Computed values

At the SCAN+rVV10 level, Al<sub>2</sub>InN<sub>3</sub> (space group Imm2) (ε<sub>biax</sub> = +2.4% in the (001) plane) shows a calculated bandgap energy of 2.2 eV.